Computed values

PET-OMat-S (machine-learned potential) gives tetragonal SrAgBi in I41md (remark: without LO-TO splitting) a highest-frequency Γ mode without LO–TO splitting of 139 cm^-1. PET-OMat-S (machine-learned potential) predicts that tetragonal AlMo7 in P4/mmm (remark: without LO-TO splitting) has a highest-frequency Γ mode without LO–TO splitting of 316 cm^-1. r2SCAN predicts that SrPtGe3 in I4mm (remark: without LO-TO splitting) has a highest-frequency Γ mode without LO–TO splitting of 229 cm^-1. HSE06+D3(BJ) predicts that trigonal ZrPt2SSe5 in P3m1 (remark: without LO-TO splitting) has a highest-frequency Γ mode without LO–TO splitting of 338 cm^-1. r2SCAN predicts that rhombohedral TlAlPAs in R3m (on the lattice of InAlPAs) (remark: without LO-TO splitting) has a highest-frequency Γ mode without LO–TO splitting of 448 cm^-1. HSE06+D3(BJ) gives monoclinic AsFCl2 in Cm (at 1.5 GPa) (remark: without LO-TO splitting) a highest-frequency Γ mode without LO–TO splitting of 585 cm^-1. PBEsol predicts that hexagonal CaSiTeO6 in P-6c2 (+3% uniaxial strain along [0001]) (remark: without LO-TO splitting) has a highest-frequency Γ mode without LO–TO splitting of 798 cm^-1. PBEsol gives antiperovskite Sr3SnO in Pm-3m (+0.8% uniaxial strain along [001]) (remark: without LO-TO splitting) a highest-frequency Γ mode without LO–TO splitting of 250 cm^-1. PET-OMat-S (machine-learned potential) gives tetragonal Mn2AlGe in I4mm (remark: without LO-TO splitting) a highest-frequency Γ mode without LO–TO splitting of 383 cm^-1. PET-OMat-S (machine-learned potential) predicts that monoclinic ordered Ba0.25Sr0.75LiSb in C2/m (remark: without LO-TO splitting) has a highest-frequency Γ mode without LO–TO splitting of 369 cm^-1. LDA+U gives VO2 in Fm-3m (on the lattice of CrO2) (remark: without LO-TO splitting) a highest-frequency Γ mode without LO–TO splitting of 576 cm^-1. As measured, unstrained VO2 (low-temperature phase, P21/c) has a highest zone-centre phonon of 710 cm⁻¹ (infrared-active, E perpendicular to a_m, infrared spectroscopy). PBEsol predicts that alpha-SnS in Pnma (-1.5% uniaxial strain along [010]) (remark: without LO-TO splitting) has a highest-frequency Γ mode without LO–TO splitting of 275 cm^-1. SevenNet-l3i5 (machine-learned potential) predicts that orthorhombic Y3NbO7 in Cmcm (remark: without LO-TO splitting) has a highest-frequency Γ mode without LO–TO splitting of 858 cm^-1. SevenNet-0 (machine-learned potential) predicts that trigonal SrLaAg2Ga2 in P-3m1 (remark: without LO-TO splitting) has a highest-frequency Γ mode without LO–TO splitting of 130 cm^-1. SOGGA predicts that tetragonal CuAgCoBr4 in I-4 (remark: without LO-TO splitting) has a highest-frequency Γ mode without LO–TO splitting of 244 cm^-1. r2SCAN predicts that orthorhombic TaSi in Pnma (-1% uniaxial strain along [001]) (remark: without LO-TO splitting) has a highest-frequency Γ mode without LO–TO splitting of 449 cm^-1. r2SCAN gives GaAlP2 in P21/m (remark: without LO-TO splitting) a highest-frequency Γ mode without LO–TO splitting of 465 cm^-1. r2SCAN+D4 predicts that hexagonal RbLaO2 in P63/mmc (on the lattice of KLaO2) (remark: without LO-TO splitting) has a highest-frequency Γ mode without LO–TO splitting of 455 cm^-1. PBEsol predicts that hexagonal Ti2RuPdGa2 in P-6m2 (at 12 GPa) (remark: without LO-TO splitting) has a highest-frequency Γ mode without LO–TO splitting of 334 cm^-1. r2SCAN gives RbB3S5 in P1 (on the lattice of KB3S5) (remark: without LO-TO splitting) a highest-frequency Γ mode without LO–TO splitting of 970 cm^-1. r2SCAN gives tetragonal BaZrPb2O6 in P4mm (remark: without LO-TO splitting) a highest-frequency Γ mode without LO–TO splitting of 691 cm^-1. SevenNet-0 (machine-learned potential) gives MgCd4O5 in I4/m (-1% biaxial strain in the (100) plane) (remark: without LO-TO splitting) a highest-frequency Γ mode without LO–TO splitting of 412 cm^-1. PBEsol gives NbIrCo4 in F-43m (remark: without LO-TO splitting) a highest-frequency Γ mode without LO–TO splitting of 391 cm^-1. r2SCAN+D3(BJ) predicts that rhombohedral ordered ScSi0.5Ge0.5Te3 in R3 (remark: without LO-TO splitting) has a highest-frequency Γ mode without LO–TO splitting of 418 cm^-1.